crystal & symmetry & system & theory & isotropically averaged lattice contribution to the thermal conductivity at 300 K (DFT+U, r2SCAN functional) [W/m·K] & minimum over directions of the lattice thermal conductivity κ$_{l}$ at 300 K from Boltzmann transport using r2SCAN with a Hubbard U correction [W/m·K] & ratio of maximum to minimum directional lattice thermal conductivity at 300 K from the Boltzmann transport equation with r2SCAN+U & r2SCAN+U average phonon linewidth-to-frequency ratio at 300 K [%] & wave-like tunneling fraction of the lattice thermal conductivity at 300 K from the Boltzmann transport equation with r2SCAN+U [%] \\
\hline
praseodymium cobalt gallium oxide Pr$_{2}$CoGaO$_{6}$ & No. 148 & temperature: 300 & Boltzmann equation in r2SCAN+U & 3.15 & 2.84 & 1.33 & 3.2 & 13 \\
ScAlMoO6 & P312 & temperature: 300 & Boltzmann equation in r2SCAN+U & 5.08 & 4.66 & 1.14 & 3.3 & 9 \\